DFT results

Crystal  Space group  Case  Method  Remark  Result
Y2Pd2Ga  P4/mbm  (101) surface, 11.5 Å film  DFT-PBEsol  -  surface energy 1.3 J/m2
Mg2Y3Au3Zn  Amm2  (010) surface, 6.5 Å film  BEEF-vdW  -  work function 3.4 eV
ZrPdZn11  P-1  neutral Zn vacancy (next to 10 Zn), 26-atom cell, from the pure elements  DFT-r2SCAN  -  defect formation energy 0.8 eV
BaAu<sub>4</sub>In<sub>6</sub>  #187  -  DFT-HSE06  doubtful  density of states within about 0.4 eV of the Fermi level 0.345 states/eV per atom
ordered In<sub>0.2</sub>Ga<sub>0.8</sub>As<sub>0.2</sub>Sb<sub>0.8</sub>  #8  neutral arsenic-on-antimony antisite defect (site 3 of 4), 30-atom cell, from the pure elements  DFT-PBEsol  -  defect formation energy -0.3 eV
Ti<sub>3</sub>Ru  #71  -  rMS-RPBEl  doubtful: it includes the strain energy of another functional's geometry  energy of formation -0.4 eV/atom
YZrN<sub>2</sub>(10-10) surface  #166  9.5 Å film  DFT-HSE06  -  density of states within about 0.2 eV of the Fermi level 0.250 states/eV per atom
MnGeSe<sub>4</sub>  #10  -  rVV10  -  net moment 0.4 μB/atom
Ga<sub>6</sub>AlAs<sub>6</sub>Sb  #160  neutral gallium monovacancy (site 6 of 6), 42-atom cell, from the pure elements  DFT-PBEsol  -  defect formation energy 2.0 eV
Ti<sub>2</sub>Sn(001) surface  #139  9.0 Å film  DFT-HSE06  -  density of states within about 0.2 eV of the Fermi level 0.686 states/eV per atom
Ba<sub>9</sub>Bi<sub>2</sub>AsO<sub>3</sub>  #164  -  DFT-PBEsol  -  density of states within about 0.4 eV of the Fermi level 0.509 states/eV per atom; energy of mixing from Ba3BiO and Ba3AsO in the Pm-3m structure 3.534 meV/atom
HfNi2Si2  I4/mmm  Fe substituting for Si, 1 in 10  DFT-r2SCAN  -  substitution energy 2.5 eV
La<sub>3</sub>Ga<sub>4</sub>Cl  #140  selenium-on-chlorine substitution, 1 in 4  DFT-r2SCAN  -  lattice constant a 8.211 Å; lattice constant c 11.48 Å; mean distance from the doped site to its 6 nearest neighbours 2.997 Å; change in volume per atom 0.808 %
BeZn<sub>3</sub>Se<sub>4</sub>  #215  sulfur-on-selenium substitution, 1 in 16  DFT-HSE06  -  substitution energy -0.2 eV
CoPdNi4  P3m1  (11-20) surface, 5.1 Å film  EAM (force field)  -  surface energy 1.9 J/m2
Au<sub>5</sub>Ag<sub>4</sub>In<sub>2</sub>  #55  neutral gold-on-indium antisite defect, 44-atom cell, from the pure elements  DFT-PBEsol  -  defect formation energy 0.2 eV
CaAgGe<sub>2</sub>(010) surface  #11  8.5 Å film  DFT-r2SCAN  -  density of states within about 0.2 eV of the Fermi level 0.434 states/eV per atom
Hf<sub>2</sub>CrSi<sub>2</sub>(100) surface  #127  16.0 Å film  DFT-r2SCAN  doubtful: it includes the strain energy of another functional's geometry  surface energy 2.2 J/m2
Rb<sub>2</sub>AgCoCl<sub>6</sub>  #225  tin-on-cobalt substitution, 1 in 4  DFT-HSE06  -  theoretical widest gap near the Fermi level 1.702 eV; theoretical gap between filled and empty levels 0.000 eV; net spin moment of the cell 7 μB; largest spin moment on one atom 2.670 μB
Ag<sub>2</sub>SnSe<sub>3</sub>(010) surface  #36  3.7 Å film  DFT-PBEsol  -  electron affinity 4.4 eV
GaSe  -  neutral gallium-on-selenium antisite defect in a sheet, 36-atom cell  DFT-PBEsol  -  net spin moment of the cell 1 μB; largest spin moment on one atom 0.121 μB
ordered CsKTe<sub>0.75</sub>Se<sub>0.25</sub>  #107  -  DFT-PBEsol  -  volume 44 Å³/atom
NaTi<sub>5</sub>Se<sub>8</sub>  #12  neutral titanium monovacancy (site 3 of 3), 28-atom cell, from the pure elements  r²SCAN+SOC  doubtful: it includes the strain energy of another functional's geometry  defect formation energy 2.3 eV
Ga2PAs  Pmc21  neutral As vacancy (site 1 of 2), 32-atom cell  r²SCAN+D4  -  theoretical gap between filled and empty levels 0.000 eV